First-principles data

CeGd3S4 (C2/m)
functional: r²SCAN
resistivity times mean free path along worst axis: 25.7 ×10⁻¹⁶ Ω m²
spin polarisation of current: 44 %

Ir5La2Si4 (Fmmm)
functional: r²SCAN
resistivity times mean free path along worst axis: 32.4 ×10⁻¹⁶ Ω m²

Cr2Zr (Cmcm)
functional: r²SCAN
resistivity times mean free path along worst axis: 34.8 ×10⁻¹⁶ Ω m²
spin polarisation of current: 10 %

V2Co2Zn (P4/mbm)
functional: r²SCAN
resistivity times mean free path along worst axis: 27.5 ×10⁻¹⁶ Ω m²

Sn3P4 (C2/m)
functional: r²SCAN
resistivity times mean free path along worst axis: 99.6 ×10⁻¹⁶ Ω m²

Ni2UB2C (I4/mmm)
functional: r²SCAN
resistivity times mean free path along worst axis: 15.6 ×10⁻¹⁶ Ω m²

Al5Pd4Mn (P4/mmm)
functional: r²SCAN
resistivity times mean free path along worst axis: 18.9 ×10⁻¹⁶ Ω m²

Al3NiMg (Pnma)
functional: r²SCAN
resistivity times mean free path along worst axis: 28.7 ×10⁻¹⁶ Ω m²

Sc6PtSe5 (C2/m)
functional: r²SCAN
resistivity times mean free path along worst axis: 75.5 ×10⁻¹⁶ Ω m²

Ga3AgTi2 (Imm2)
functional: r²SCAN
resistivity times mean free path along worst axis: 50.5 ×10⁻¹⁶ Ω m²

InZn6Ag (Pmm2)
functional: r²SCAN
resistivity times mean free path along worst axis: 13.5 ×10⁻¹⁶ Ω m²

MoErC2 (Pnma)
functional: r²SCAN
resistivity times mean free path along worst axis: 26.9 ×10⁻¹⁶ Ω m²